DFT results

[r2SCAN] Ta3V3Rh2 in Pmm2: electronic DOS at the Fermi energy = 0.52 per eV per atom
[r2SCAN] Ca2AlGeAs in P2_1/m: calculated energy gap = 0.17 eV
[r2SCAN] SnGe4O9 in C2: mean atoms-in-molecules (AIM) basin volume for Sn = 22.6 Å³, mean atoms-in-molecules (AIM) basin volume for Ge = 7.1 Å³, mean atoms-in-molecules (AIM) basin volume for O = 14.2 Å³
[r²SCAN shifted to the HSE06 gap] SnTe3O8 in Ia-3: lowest photon energy with direct absorption coefficient α_dir ≥ 10 μm⁻¹ = 4.98 eV, linear absorption coefficient (direct transitions, 589 nm) = 0.00 per μm, η_max of an ideal 0.5 μm thick solar cell (direct transitions only) = 0.0 %